* AsPN2Cl4 [Cm], +4.5% uniaxial strain along [010]: PBE+D3(BJ) strain-induced change in total energy 1.211 meV atom⁻¹, uniaxial stress (tension positive) 0.454 GPa